According to PBEsol+DMFT, Ag substituting for Si in B20 NiSi (space group P213) (1 in 16) has a largest long-lived d-shell local moment in the paramagnetic state of 0.047 μ_B and a largest unscreened (instantaneous) d-shell local moment of 0.970 μ_B.
According to PBEsol+DMFT, the (101̄0) facet of Mg₂MnNi₃ intermetallic (space group P6₃/mmc) (film 4.2 angstroms in thickness) has a largest long-lived d-shell local moment in the paramagnetic state of 3.338 μ_B and a largest unscreened (instantaneous) d-shell local moment of 3.502 μ_B.
According to PBEsol+DMFT, platinum nickel selenide (PtNi₅Se₈) (space group I4̄m2) has a largest long-lived d-shell local moment in the paramagnetic state of 0.120 μ_B and a largest unscreened (instantaneous) d-shell local moment of 1.086 μ_B.
At the PBEsol+DMFT level, 1T-NbS₂ shows a largest long-lived d-shell local moment in the paramagnetic state of 0.140 μ_B and a largest unscreened (instantaneous) d-shell local moment of 1.676 μ_B.